Computed values

Q: What does DFT-r2SCAN give for O interstitial defect in a low-density amorphous InGaZnO4 network (5.53 g cm⁻³) (at a site where it rests at charge 0 as a peroxide ion, with O bonded to Ga at 1.86 Å, and O bonded to Zn at 2.12 Å, Zn at 2.14 Å, In at 2.22 Å) (remark: a learned potential made the glass; not checked against measurements, and a related check on crystals missed; the RPA puts such levels lower in energy; one site in one model)?
A: The E_c − ε(0/2-) is 0.54 eV.